niobium dioxide fluoride (Cc) by r2SCAN meta-GGA => volume 14.8 Å³ per atom
Fe6Ge5 (C2/m), at 600 K by r2SCAN meta-GGA => frequency below which heat is carried (50%) 59 cm-1, frequency below which heat is carried (90%) 178 cm-1